When monoclinic Au2Li2SeS (#12) (+1% (010) biaxial strain, out-of-plane dimension fixed) is calculated with HSE06, the calculated direct band gap is 2.518 eV, the strain energy is 0.632 meV/atom and the mean in-plane stress σ_∥ (positive = tensile) is 0.547 GPa.
We ran PBEsol0+SOC on rhombohedral GaAsO3 (#160) and found that its average volume per atom is 12 A^3/atom.